Computed values

crystal  symmetry  system  theory  redness a* less yellowness b*
tetragonal CaPdBi2  P4/nmm  -  r2SCAN  -27.5
cubic Sc6Mg2N  Fm-3m  -  r2SCAN  -6.8
trigonal Cr5Se6S2  P-3m1  -  r2SCAN  -2.9
tetragonal Sc2TiIr5B2  P4/mbm  -  r2SCAN  0.2
orthorhombic HgSnS  Cmme  -  r2SCAN+rVV10  3.2
Ag2BiCuSe4  I-4  wavelength: 633, thickness: 10  PBEsol  -9.0
orthorhombic PbHgSe  Cmme  -  r2SCAN+rVV10  10.7
A15 Nb3Bi  -  -  r2SCAN  -5.1
tetragonal MnPt3  I4/mmm  -  r2SCAN  -1.0
tetragonal Ti4NbIn3  I4/mmm  -  r2SCAN  -7.9
orthorhombic ScTi2Sn  Cmcm  -  r2SCAN  -1.5
tetragonal Hf2ZrGe2  P4/mbm  -  r2SCAN  -3.9
CaRhBi2  Cmcm  -  r2SCAN  -6.1
MgPd2Si  Cmcm  -  r2SCAN  -4.3
Fe5Ni3  P4/mmm  -  r2SCAN  -0.4
Hf2TiN  P63/mmc  -  r2SCAN  1.9
trigonal Y3MgIn2  P-3m1  -  r2SCAN  -1.7
tetragonal Sc4Co3Ru  P4/mmm  -  r2SCAN  -3.0
triclinic Hf4ZrC4  P-1  -  r2SCAN  -1.6
orthorhombic Fe5Ni  Cmmm  -  r2SCAN  -1.9
orthorhombic Rh2ZrSi  Pnma  -  r2SCAN  -0.4
CaHg2Bi  I4/mmm  -  r2SCAN  -2.3
tetragonal Hf2Ga  I4/mcm  -  r2SCAN  10.5
CuAl2-type iron distannide  -  -  r2SCAN  3.4
orthorhombic ScHfGaGe3  Amm2  -  r2SCAN  2.9
trigonal V2Mn3Ga  P-3m1  -  r2SCAN  -1.2
orthorhombic VFeAs2  Pmc2_1  -  r2SCAN  -6.0
murchisite (Cr5S6)  P-31c  -  r2SCAN  -0.7
orthorhombic V2Si  Pnma  -  r2SCAN  -2.4
tetragonal Rb2Mg5Ga3  I4/mmm  -  r2SCAN  -4.1
Sc11Ni4Al9  Cmmm  -  r2SCAN  0.5
YS  Pm-3m  -  r2SCAN  -0.1